First-principles data

DD-r2SCAN + one-dimensional multiphonon theory with HSE06 coupling run on IGZO in P2/m, No. 10, sulfur at the oxygen position (SO), with an ordered cation distribution, O site with local environment 2 Ga + 2 Zn, mean neighbour distance 2.03 Å, net spin moment 1 μB when the charge is +1 and 0 μB when it is 0, in a metastable geometry when it is 0 (remark: one charge is never the lowest (negative U); other routes probably dominate; depends on where the coupling is taken; such values missed their lab check badly, and real capture can be far faster) finished: direct multiphonon-emission cross section for conduction-band electron capture at 300 K, q = +1 = 2e-24 cm²
DD-r2SCAN + one-dimensional multiphonon theory with HSE06 coupling run on m-hafnia, hafnium monovacancy (VHf), spin magnetic moments of 0 and 1 μB in charge states -2 and -3, respectively, metastable in charge state -3 (remark: one charge is never the lowest (negative U); a lower electronic state was found; the carrier changes its orbital on the way; one vibration describes it poorly; from an extrapolated curve; such values missed their lab check badly, and real capture can be far faster) finished: direct multiphonon-emission cross section for conduction-band electron capture at 300 K, q = -2 = 6.8e-20 cm²
HISS + one-dimensional multiphonon theory with HSE06 coupling run on beta-silicon nitride in P63/m, No. 176, germanium at the nitrogen position (GeN), on N bonded to 3 Si at 1.73 Å on average, magnetization 1 μB per cell at charge 0 and 0 μB per cell at charge -1, not the lowest-energy form at charge -1 (remark: one charge is never the lowest (negative U); depends on where the coupling is taken; such values missed their lab check badly, and real capture can be far faster) finished: direct multiphonon-emission cross section for conduction-band electron capture at 300 K, q = 0 = 1.6e-19 cm²
HISS + one-dimensional multiphonon theory with HSE06 coupling run on wurtzite gallium nitride in P63mc, No. 186, potassium at the gallium position (KGa), overall spin moment 1 μB when the defect charge is -1, 0 μB when it is -2 (remark: such values missed their lab check badly, and real capture can be far faster) finished: direct multiphonon-emission cross section for conduction-band electron capture at 300 K, q = -1 = 1.1e-22 cm²
HSE06 + one-dimensional multiphonon theory run on alpha-quartz SiO2 in P3221, interstitial H next to interstitial O, net spin 0 μB at charge +1 and 1 μB at charge 0, in a metastable form at charge 0 (remark: a lower electronic state was found; the carrier changes its orbital on the way; one vibration describes it poorly; such values missed their lab check badly, and real capture can be far faster) finished: hole capture cross section by direct multiphonon emission at 300 K for the defect in charge state 0 = 1.6e-17 cm², hole capture cross section by direct multiphonon emission at 150 K for the defect in charge state 0 = 3.8e-18 cm², hole capture cross section by direct multiphonon emission at 450 K for the defect in charge state 0 = 3.9e-17 cm², C_p (300 K, direct multiphonon capture, defect charge q = 0 before capture) = 9.1e-11 cm³/s, apparent activation energy E_σ for hole capture at charge 0, from the cross-section near 300 K = 0.06 eV
r2SCAN + one-dimensional multiphonon theory with HSE06 coupling run on silicon-I, arsenic–carbon complex (AsSi–CSi), overall spin moment 1 μB when the defect charge is 0, 0 μB when it is -1 (remark: the pair isn't bound at some charges; from an extrapolated curve; such values missed their lab check badly, and real capture can be far faster) finished: direct multiphonon-emission cross section for conduction-band electron capture at 300 K, q = 0 = 1.3e-14 cm²